First-principles data

| compound | theory | remark | segregation energy relative to the same defect in bulk TiN (negative = favourable) [eV] |
|---|---|---|---|
| diffusion of the N vacancy along the Σ11 (113)[1-10] symmetric tilt grain boundary in rock-salt TiN | DFT (r2SCAN) | not checked against measurements | 0.10 |